Simulation summary

compound & system & method & remark & highest zone-center phonon frequency [cm-1] \\
\hline
rhombohedral Ca3SiO5 & under biaxial strain of -2.4% in the (10-10) plane & DFT (PBEsol) & without LO-TO splitting & 977 \\